compound & system & method & remark & result \\
\hline
m-HfO₂(-111) fluorinated to 18.3 F per nm² & reaction HfH2* + 2 F* → Hf vacancy + HfH2F2(g) at a top Hf atom (originally bonded to 6 F; already out on the surface, 6.3 Å from its lattice site), 1.31 nm² supercell with the surface rebuilt & HSE06-D3(BJ)//r²SCAN+rVV10 & not checked against measurements; includes a rearrangement of the surface; the surface has many rebuilt forms, and lower ones may exist; the surface is metastable, as it has a lower form & desorption energy of the volatile etch product 2.54 eV \\
4H-silicon carbide & aluminum–phosphorus defect pair (Al_Si–P_Si), 4H polytype, charge 0, on the Si site with 4 C at 1.88 to 1.89 Å, atom: P with 4 C at 1.77 to 1.83 Å, part of the defect & r²SCAN ΔSCF & such values missed their lab check, which had only other elements & P 2p core-level shift with respect to P_Si in the +1 charge state -0.48 eV; initial-state contribution to the P 2p core-level shift relative to substitutional P on the Si site in charge state +1 -0.50 eV; final-state screening term in ΔEB(P 2p) relative to P_Si(q = +1) 0.02 eV \\